DFT results

PBEsol at r²SCAN's lattice predicts that the Sc_Si–Be_Si pair in 4H-carborundum (4H polytype, -1 charge state, C1 symmetry) (remark: the structure may be metastable in r2SCAN; the structure changed as it relaxed) has an average distance between the defect Be and its 3 neighbouring C atoms in a supercell of 96 lattice sites sampled at a single k-point of 1.806 angstrom.